First-principles data

low-density amorphous structure of InGaZnO4 at 5.24 grams per cubic centimetre, O atom (bonded to 2 In and 1 Ga; 2.80 Å from the defect) at interstitial H (charge -1; as H on metal; nearest metals In at 1.9 Å, In at 2.1 Å, Ga at 3.1 Å, Zn at 3.3 Å and Zn at 3.5 Å) | HSE06 on r²SCAN geometries (remark: such values missed their lab check; a learned potential made the glass; usually not the lowest form at this charge) | quadrupole coupling C_Q of ¹⁷O 5.55 MHz